{"compound": "MgHg₂ZnTe₄", "space_group": "Pmm2", "method": "HSE12", "mean electron mass [m_e]": 0.09}